When tetragonal SrRu₂Si₂ (I4/mmm) is calculated with TPSS, the density of states within about 0.2 eV of the Fermi level is 0.415 states/eV per atom.
We ran r2SCAN on tetragonal CsMg₄P₂As (P4/mmm) and found that its formation energy is -0.81 eV/atom.
We ran r2SCAN on tetragonal Li₄OBr₂ (I4/mmm) (+1.5% uniaxial strain along [110]) and found that its volume is 15.1 Å³/atom.
We ran LDA on tetragonal CuRh₂Pt (I4̄m2) and found that its density of states within about 0.2 eV of the Fermi level is 0.973 states/eV per atom and its mean Fermi velocity is 2.987 10⁵ m/s.
When AgHg2BSe2S2 (Pmn21) is calculated with PBEsol+D3(BJ) (remark: doubtful: it includes the strain energy of another functional's geometry), the formation energy is -0.21 eV/atom.
When V4ReMo3 (Fmmm) is calculated with SevenNet-0 (machine-learned potential) (remark: doubtful: it relaxed to a cell whose proportions differ from the given one's by over 8%), the volume is 14.6 Å³/atom.
We ran CHGNet 0.3.0 (machine-learned potential) on orthorhombic ordered In₀.₈Al₀.₂P₀.₂As₀.₈ (Imm2) (at 3 GPa) and found that its volume is 26.1 Å³/atom.
We ran PBEsol on monoclinic NaAuBaTe₂ (P2/c) and found that its static dielectric constant is 12.2.